Calculations on Ta_Zr in ordered Hf0.5Zr0.5O2 [P-1] (ordered phase of the alloy) with HSE06 yield a distance from the Ta atom to its nearest neighbour, O (charge +1) of 1.95 Å, a displacement of the Ta atom from the lattice site (charge +1) of 0.02 Å, a distance from the Ta atom to its nearest neighbour, O (charge 0) of 2.02 Å, a displacement of the Ta atom from the lattice site (charge 0) of 0.03 Å, a distance from the Ta atom to its nearest neighbour, O (charge -1) of 2.10 Å and a displacement of the Ta atom from the lattice site (charge -1) of 0.07 Å.

Calculations on Ta on Hf's site in HfSiO4 [I41/amd] with r2SCAN yield a distance from the Ta atom to its nearest neighbour, O (charge 0) of 2.13 Å, a displacement of the Ta atom from the lattice site (charge 0) of 0.00 Å, a distance from the Ta atom to its nearest neighbour, O (charge -1) of 2.12 Å and a displacement of the Ta atom from the lattice site (charge -1) of 0.18 Å.

With r2SCAN, we obtain for Ta on Ge's site in rutile GeO2 [P42/mnm] a distance from the Ta atom to its nearest neighbour, O (charge +1) of 1.96 Å, a displacement of the Ta atom from the lattice site (charge +1) of 0.00 Å, a distance from the Ta atom to its nearest neighbour, O (charge 0) of 1.98 Å and a displacement of the Ta atom from the lattice site (charge 0) of 0.00 Å.

Calculations on interstitial Ta in monoclinic HfO2 [P21/c] with r2SCAN yield a distance from the Ta atom to its nearest neighbour, O (charge +5) of 1.91 Å, a distance from the Ta atom to its nearest neighbour, O (charge +4) of 1.97 Å, a distance from the Ta atom to its nearest neighbour, O (charge +2) of 2.09 Å, a distance from the Ta atom to its nearest neighbour, O (charge +1) of 2.09 Å, a distance from the Ta atom to its nearest neighbour, O (charge 0) of 2.08 Å and a distance from the Ta atom to its nearest neighbour, O (charge -1) of 2.10 Å.